DFT results

We ran r²SCAN+SOC on SrSe2F10 (space group C2/c) and found that its valence-band spin-splitting energy is 0.00 meV, its valence-band spin-splitting constant is 0.00 eV Å, its magnitude of the conduction-band spin splitting is 0.00 meV and its conduction-band spin-splitting constant α is 0.00 eV Å.